Crystal & System & Functional & Remark & 298 K enthalpy referenced to the isolated reactants [kJ/mol] \\
\hline
reactant adduct in the vapor-phase protolysis step Hf(OH)$_{3}$Cl + H$_{2}$O → Hf(OH)$_{4}$ + HCl & multiplicity: singlet & ωB97M-V//ωB97X-D3(BJ) & not checked against measurements & -56.7 \\